DFT results

At the r²SCAN level, a S-for-Si substitution (S_Si) in 4H-SiC (at the k site of Si, total magnetic moment 0 μ_B for q = +2 and 1 μ_B for q = +1) (remark: the same atoms are lower as another defect; the carrier changes its orbital on the way; from an extrapolated curve; such barriers missed their lab check, and real ones can be far lower) shows a classical electron-capture energy barrier from the crossing of the configuration-coordinate curves, initial charge +2 of 0.00 eV, an electron capture barrier from Marcus theory (initial charge state +2) of 0.00 eV and a hole capture barrier from Marcus theory (initial charge state +1) of 0.06 eV.
At the DD-r²SCAN level, the Hf self-interstitial (Hf_i) in monoclinic HfO2 (spin-polarized, total moment 1 μB at charge state +1 and 0 μB at charge state 0, not the lowest-energy structure but a metastable one at charge state +1) (remark: such barriers missed their lab check, and real ones can be far lower) shows a classical electron-capture energy barrier from the crossing of the configuration-coordinate curves, initial charge +1 of 0.15 eV and an electron capture barrier from Marcus theory (initial charge state +1) of 0.11 eV.
At the HSE06 level, the Hf–vacancy complex (Hf_In–V_O) in indium gallium zinc oxide InGaZnO4 (P2/m) (with cation ordering, the In site having 6 O at 2.19 Å on average and the O site 1 Ga + 3 In at 2.15 Å on average, spin moment 1 μB at charge +2 and 0 μB at charge +1, metastable form taken at charge +1) (remark: one charge is never the lowest (negative U); the pair isn't bound at some charges; from an extrapolated curve; such barriers missed their lab check, and real ones can be far lower) shows a classical electron-capture energy barrier from the crossing of the configuration-coordinate curves, initial charge +2 of 0.05 eV, an electron capture barrier from Marcus theory (initial charge state +2) of 0.06 eV and a hole capture barrier from Marcus theory (initial charge state +1) of 0.69 eV.
According to r²SCAN, a C-for-O substitution (C_O) in monoclinic Ga2O3 (O site with Ga coordination number 3 and average bond distance 1.91 Å, supercell moment 1 μB for charge +3, 0 μB for charge +2, metastable atomic arrangement for charge +3) (remark: it has rearranged away from the named sites; one charge is never the lowest (negative U); such barriers missed their lab check, and real ones can be far lower) has a classical electron-capture energy barrier from the crossing of the configuration-coordinate curves, initial charge +3 of 0.15 eV and an electron capture barrier from Marcus theory (initial charge state +3) of 0.19 eV.
At the r²SCAN level, a P-for-N substitution (P_N) in beta-Si3N4 (N site with Si coordination number 3 and average bond distance 1.73 Å, supercell moment 1 μB for charge +1, 0 μB for charge 0, metastable atomic arrangement for charge 0) (remark: one charge is never the lowest (negative U); such barriers missed their lab check, and real ones can be far lower) shows a classical electron-capture energy barrier from the crossing of the configuration-coordinate curves, initial charge +1 of 2.29 eV, a classical hole capture barrier at charge 0 from the configuration coordinate diagram of 0.24 eV and a hole capture barrier from Marcus theory (initial charge state 0) of 0.17 eV.
At the DD-r²SCAN level, an Au-for-Ga substitution (Au_Ga) in wurtzite GaN (P63mc) (μ_tot(q = 0) = 2 μB, μ_tot(q = -1) = 1 μB) (remark: from an extrapolated curve; such barriers missed their lab check, and real ones can be far lower) shows a classical electron-capture energy barrier from the crossing of the configuration-coordinate curves, initial charge 0 of 1.30 eV and a classical hole capture barrier at charge -1 from the configuration coordinate diagram of 1.28 eV.
At the r²SCAN level, a Ga-for-Si substitution (Ga_Si) in alpha-quartz SiO2 (spin-polarized, total moment 2 μB at charge state +1 and 1 μB at charge state 0, not the lowest-energy structure but a metastable one at charge state 0) (remark: one charge would lose its carrier to a band; such barriers missed their lab check, and real ones can be far lower) shows a classical hole capture barrier at charge 0 from the configuration coordinate diagram of 0.21 eV and a hole capture barrier from Marcus theory (initial charge state 0) of 0.21 eV.
According to r²SCAN, the B–Zn complex (B_Si–Zn_Si) in diamond cubic Si (μ_tot(q = -1) = 0 μB, μ_tot(q = -2) = 1 μB) (remark: the pair isn't bound at some charges; the carrier changes its orbital on the way; such barriers missed their lab check, and real ones can be far lower) has a classical electron-capture energy barrier from the crossing of the configuration-coordinate curves, initial charge -1 of 0.00 eV, an electron capture barrier from Marcus theory (initial charge state -1) of 0.00 eV and a hole capture barrier from Marcus theory (initial charge state -2) of 0.18 eV.